Simulation summary

planar-constrained hexagonal h-GaN with 16.7% of the cations replaced by B, in-plane cell vectors of the wurtzite phase's (0001) plane scaled by +1% biaxial strain, one special quasi-random Ga₄₀B₈N₄₈ cell; r²SCAN+rVV10 (remark: not checked against measurements); film energy relative to the wurtzite-type film 393.7 meV per formula unit
AlBr₂Cl* on Al/Sc-terminated Al₃Sc(111); detailed balance with unit sticking on RPBE//rev-vdW-DF2 (remark: the same calculation in rev-vdW-DF2 missed its lab check on binding energies); log10 of the thermal desorption rate constant k_des in s⁻¹ at 200 °C 6.2; log10 of the thermal desorption rate constant k_des in s⁻¹ at 300 °C 7.9; log10 of the thermal desorption rate constant k_des in s⁻¹ at 400 °C 9.1
amorphous indium gallium zinc oxide with an atomic ratio of In:Ga:Zn = 10:1:1, In atom (bonded to 6 O; 3.81 Å from the defect) at interstitial H (charge -1; as a hydroxyl; nearest metals In at 2.6 Å, Ga at 2.7 Å, In at 2.7 Å, In at 2.7 Å and In at 2.8 Å); LAK on r²SCAN geometries (remark: such values missed their lab check, which had only other elements; a learned potential made the glass; it may ionize in a larger cell; metals trap two of the electrons, and in HSE06 such forms are almost never as stable as charge +1); ¹¹⁵In C_Q 198 MHz
AlCl₃ at the H-terminated 4H-SiC(0001) surface, one H atom per topmost Si, coverage 1.02 × 10¹⁴ cm⁻², molecular state; r²SCAN+rVV10 (remark: not checked against measurements; counts from the monomer, though the vapour can be largely dimers); adsorption energy, negative when adsorption is favourable -0.45 eV
SiO₂ (amorphous, Si:OH = 6:1, model formula Si₃₆O₇₅H₆), reaction Si-OH + HF → Si-F + H2O of one molecule with one Si-OH bond, local geometry of one site picked for a low-energy final state: 1.6 Å bond from the attacked Si (4 O ligands) to the leaving O (bound to 1 H and 1 Si, 118° apart); r²SCAN+rVV10 (remark: the glass is a bond-switching model); zero-point contribution to the precursor-state energy (referenced to the gas-phase molecule and pristine glass) 0.08 eV; ZPE correction to the reaction energy (relative to the free gas and the empty glass, by-product removed to the gas phase) 0.00 eV
Mn5Si3-type Ti₅Si₃; DFT (r2SCAN) (remark: not checked against measurements); aa component of the squared intraband plasma frequency, (ħω_p,aa)² 5.07 eV²; squared Drude plasma frequency (ħω_p)² along c 9.47 eV²
(0001)-oriented α-Al₂O₃ with a hydroxylated surface, 15.3 bridge-bonded OH per nm², reaction OH* + MeSO3H → O3SMe* + H2O (surface group's replacement), A = 1.37 nm² per surface cell; r²SCAN+rVV10; interatomic distance of the newly created Al-O bond in the reaction product 1.94 angstrom
amorphous indium-gallium oxide (2:1 In:Ga), O atom (bonded to 3 In and 1 Ga; 3.76 Å from the defect) at an O vacancy (charge 0; the missing O was bonded to 4 In; nearest metals In at 1.9 Å, In at 2.1 Å, In at 2.2 Å, In at 2.6 Å and In at 3.6 Å); LAK on r²SCAN geometries (remark: such values missed their lab check; a learned potential made the glass; it may ionize in a larger cell); C_Q (e²qQ/h) of ¹⁷O -1.99 MHz
amorphous indium-zinc oxide (1:3 In:Zn), Zn atom (bonded to 4 O; 2.54 Å from the defect) at interstitial H (charge +1; as a hydroxyl; nearest metals Zn at 2.4 Å, Zn at 2.4 Å, Zn at 2.5 Å, Zn at 2.9 Å and Zn at 2.9 Å); DFT (r2SCAN) (remark: such values missed their lab check; a learned potential made the glass); zinc-67 quadrupolar coupling C_Q 29.3 MHz; EFG asymmetry parameter η 0.77
gaseous SiCl(NMe2)2, name: chlorobis(dimethylamido)silicon; ωB97M-V//ωB97X-D3(BJ); Si 3p weight in the hole orbital created by vertical ionization 35 %; N 2p weight in the hole orbital created by vertical ionization 20 %; Si 3s weight in the hole orbital created by vertical ionization 20 %; Cl 3p weight in the hole orbital created by vertical ionization 11 %; hole-orbital weight outside the occupied free-atom shells (vertical ionization) 4 %; r_rms of the orbital vacated on vertical ionisation 1.9 angstrom
O-vacancy defect near the interface between Al₂O₃ and GaN(0001), GaN(000-1)/a-Al₂O₃, N face, interface 2, 2.9 Å into a-Al₂O₃, site coordinated by 3 Al; hybrid DFT (HSE06) (remark: one site in one model; this method missed its lab check); isotropic Al-27 hyperfine coupling constant of the atom with the largest spin density, charge state +1 415.2 MHz
bare Ru(0001), bis(cyclopentadienyl)ruthenium adsorbed on a full inhibitor layer of ethanol (bound by EtOH → C2H5O* + ½ H2; 5.7 per nm²), less one molecule per cell,, 1.57 nm² cell, gas at 10 Pa; transition-state theory on r²SCAN+rVV10 (remark: not checked against measurements; with estimated vibrations); base-10 logarithm of the equilibrium fractional coverage of the intact adsorbate at 250 °C, without reactions -6.8